Within DFT (r2SCAN), interstitial H near the a-Al2O3/a-InGaZn4O7 interface (host a-InGaZn4O7, depth from interface 2: 4.4 Å, bonded neighbors: 1 O at q = +1, 1 In and 1 Zn at q = -1) (remark: one site in one model; one charge is only metastable; the glass itself may hold the carrier; its depth differs with its charge; the same calculation in HSE06 missed its lab check) is found to have a (+1/-1) charge transition level above the a-InGaZn4O7 VBM of 2.10 eV.

N replacing O near the interface of an amorphous HfO2 layer on amorphous InGaZn4O7 (2.7 Å from interface 1 on the amorphous InGaZn4O7 side) was studied in HISS (remark: one site in one model; includes a wider rearrangement of the stack; the same calculation in HSE06 missed its lab check), where its (+3/+2) charge transition level above the a-InGaZn4O7 VBM equals 1.95 eV and its (+2/0) charge transition level above the a-InGaZn4O7 VBM equals 2.32 eV.